DFT results

Crystal  Symmetry  Method  Remark  Result
WHfN2  P-6m2  PET-OMAD-S (machine-learned potential)  -  average volume per atom 10.8 Å³/atom
hcp Re  P63/mmc  EAM (force field)  -  lowest zone-center optical phonon frequency (negative if imaginary) 126.9 cm-1
TcSi  P213  PET-OMAD-S (machine-learned potential)  without LO-TO splitting  maximum zone-center phonon frequency (no LO-TO splitting) 444 cm-1
B1 ScSb  -  PBEsol  -  Debye temperature (elastic) 292.2 K